First-principles data

Calculations on a neutral La-on-Al antisite in La6Al2O (Fm-3m) (36-atom cell, from the pure elements) with DFT (PBEsol) yield a defect formation energy of 1.49 eV.

With DFT (r2SCAN), we obtain for tetragonal Ag2AlBO4 (I-4, no. 82) an electron effective mass of 0.39 m₀.

Calculations on the (11-20) surface of InAlAs2 (P3m1) (8.3 Å film) with hybrid DFT (HSE06) yield a mean nearest-neighbour distance of 2.481 Å, a separation of the film's two opposite outermost atomic planes of 6.960 Å and a minimum nearest-neighbour distance of 2.415 Å.

With hybrid DFT (HSE06), we obtain for S substituting for Te (site 4 of 4) in PtPd3Te8 (P-3m1) (4.17% S) an electronic DOS in a window of about ±0.4 eV centered on the Fermi energy of 0.351 states/eV per atom.

With DFT (r2SCAN), we obtain for the point defect F_{i}^× in tetragonal potassium tetrafluoridobromate(III) (I4/mcm, no. 140) (24 atoms per supercell) a net spin magnetic moment per cell of 1 μB and a maximum local spin moment of 0.460 μB.

With BEEF-vdW, we obtain for Ge substituting for Ga (site 1 of 3) in Sr2Pt3AuGa4 (C222) (1 in 12) an electronic DOS in a window of about ±0.4 eV centered on the Fermi energy of 0.475 states/eV per atom.

Calculations on a (11-20)-oriented surface of rhombohedral BeHgS2 (R3m, no. 160) (slab thickness = 9.3 Å) with HSE12 yield a theoretical direct band gap of 2.772 eV.

With DFT (r2SCAN), we obtain for Br substituting for S (site 2 of 5) in TaW3S5Te3 (Pm) (1 in 10) an electronic DOS in a window of about ±0.4 eV centered on the Fermi energy of 0.298 states/eV per atom.